Calculated properties

crystal; theory; remark; result
Fm-3m Li2S(111) on F-43m GaAs(111)A, fit 3; r2SCAN+rVV10 with HSE06 band edges; -; "valence band offset ΔEv (positive if lower in GaAs) -2.19 eV; conduction band offset ΔEc (positive if lower in GaAs) 0.833 eV"
film of Fm-3m NdN(100) on Fm-3m GeTe(100); r2SCAN+rVV10 with HSE06 band edges; 4f levels left out; "valence band offset ΔEv (positive if lower in GeTe) -1.08 eV; conduction band offset ΔEc (positive if lower in GeTe) -0.863 eV"
film of Pca21 ZrO2(110) on Pm-3m BaSnO3(110); r2SCAN+rVV10 with HSE06 band edges; -; "valence band offset ΔEv (positive if lower in BaSnO3) -0.100 eV; conduction band offset ΔEc (positive if lower in BaSnO3) 2.82 eV"
film of Fd-3m MgAl2O4(110) on Cmcm Sr2Ta2O7(010); r2SCAN+rVV10 with HSE06 band edges; -; "valence band offset ΔEv (positive if lower in Sr2Ta2O7) 0.613 eV; conduction band offset ΔEc (positive if lower in Sr2Ta2O7) 3.53 eV"
film of Pnma Sb2S3(100) on P4/nmm SnO(001); r2SCAN+rVV10 with HSE06 band edges; -; "valence band offset ΔEv (positive if lower in SnO) -1.21 eV; conduction band offset ΔEc (positive if lower in SnO) 0.329 eV"
R-3m KSmS2(10-14) on P63/mmc MoSe2(0001); r2SCAN+rVV10 with HSE06 band edges; 4f levels left out; "valence band offset ΔEv (positive if lower in MoSe2) -0.0749 eV; conduction band offset ΔEc (positive if lower in MoSe2) 1.61 eV"
P-62m CaAgP(10-10) on P4mm BaTiO3(100); r2SCAN+rVV10 with HSE06 band edges; -; "valence band offset ΔEv (positive if lower in BaTiO3) 3.40 eV; conduction band offset ΔEc (positive if lower in BaTiO3) 0.257 eV"
film of R-3m KBiS2(10-14) on Fm-3m SrS(100); r2SCAN+rVV10 with HSE06 band edges; -; "valence band offset ΔEv (positive if lower in SrS) 0.363 eV; conduction band offset ΔEc (positive if lower in SrS) -1.36 eV"
film of C2/c Ta2O5(110) on I4/mmm BaO2(001); r2SCAN+rVV10 with HSE06 band edges; -; "valence band offset ΔEv (positive if lower in BaO2) -0.447 eV; conduction band offset ΔEc (positive if lower in BaO2) 0.383 eV"
Fm-3m NaCl(100) on Fd-3m Si(110), fit 3; r2SCAN+rVV10 with HSE06 band edges; -; "valence band offset ΔEv (positive if lower in Si) -2.39 eV; conduction band offset ΔEc (positive if lower in Si) 3.18 eV"
film of R3m Sb2TeSe2(0001) on R-3c Al2O3(0001); r2SCAN+rVV10 with HSE06 band edges; -; "valence band offset ΔEv (positive if lower in Al2O3) 1.93 eV; conduction band offset ΔEc (positive if lower in Al2O3) -5.76 eV"
film of P4/nmm PbClF(001) on Pm-3m BaSnO3(100); r2SCAN+rVV10 with HSE06 band edges; -; "valence band offset ΔEv (positive if lower in BaSnO3) -1.56 eV; conduction band offset ΔEc (positive if lower in BaSnO3) 0.143 eV"
P42/mnm FeF2(110) on P42/mnm SnO2(110); r2SCAN+rVV10 with HSE06 band edges; -; "valence band offset ΔEv (positive if lower in SnO2) 1.57 eV; conduction band offset ΔEc (positive if lower in SnO2) 2.43 eV"
film of Pn-3m SiC2N4(110) on Fm-3m Li2S(110); r2SCAN+rVV10 with HSE06 band edges; -; "valence band offset ΔEv (positive if lower in Li2S) -0.928 eV; conduction band offset ΔEc (positive if lower in Li2S) 0.310 eV"
film of P-3m1 Ba5Nb4O15(0001) on P63/mmc WSe2(0001); r2SCAN+rVV10 with HSE06 band edges; -; "valence band offset ΔEv (positive if lower in WSe2) -1.19 eV; conduction band offset ΔEc (positive if lower in WSe2) 1.50 eV"
Pm-3m PbTiO3(100) on P4/nmm LaCuOSe(102); r2SCAN+rVV10 with HSE06 band edges; -; "valence band offset ΔEv (positive if lower in LaCuOSe) -1.59 eV; conduction band offset ΔEc (positive if lower in LaCuOSe) -1.51 eV"
film of Fm-3m Rb2S(111) on P63/mmc MoTe2(0001); r2SCAN+rVV10 with HSE06 band edges; -; "valence band offset ΔEv (positive if lower in MoTe2) 0.500 eV; conduction band offset ΔEc (positive if lower in MoTe2) 2.25 eV"
film of I41/amd TiO2(112) on Pm-3m PbTiO3(100); r2SCAN+rVV10 with HSE06 band edges; -; "valence band offset ΔEv (positive if lower in PbTiO3) -1.01 eV; conduction band offset ΔEc (positive if lower in PbTiO3) -0.120 eV"
film of I-42d CuInS2(110) on Pm-3m KMgH3(110); r2SCAN+rVV10 with HSE06 band edges; -; "valence band offset ΔEv (positive if lower in KMgH3) 1.17 eV; conduction band offset ΔEc (positive if lower in KMgH3) -1.26 eV"
film of I4/mmm Na2HgO2(001) on I-43d Sc4C3(100); r2SCAN+rVV10 with HSE06 band edges; -; "valence band offset ΔEv (positive if lower in Sc4C3) -0.942 eV; conduction band offset ΔEc (positive if lower in Sc4C3) 0.880 eV"
P41212 TeO2(110) on I4/mmm Ca4P2O(101); r2SCAN+rVV10 with HSE06 band edges; -; "valence band offset ΔEv (positive if lower in Ca4P2O) -1.94 eV; conduction band offset ΔEc (positive if lower in Ca4P2O) 0.145 eV"
P63/mmc WSe2(0001) on Fm-3m MgO(100); r2SCAN+rVV10 with HSE06 band edges; -; "valence band offset ΔEv (positive if lower in MgO) 0.944 eV; conduction band offset ΔEc (positive if lower in MgO) -4.33 eV"
film of P63/mmc MoS2(0001) on P-31m SrSb2O6(11-20); r2SCAN+rVV10 with HSE06 band edges; -; "valence band offset ΔEv (positive if lower in SrSb2O6) 3.05 eV; conduction band offset ΔEc (positive if lower in SrSb2O6) -0.363 eV"
Pnma LaFeO3(100) on Fm-3m CsH(110); r2SCAN+rVV10 with HSE06 band edges; -; "valence band offset ΔEv (positive if lower in CsH) -0.263 eV; conduction band offset ΔEc (positive if lower in CsH) 0.173 eV"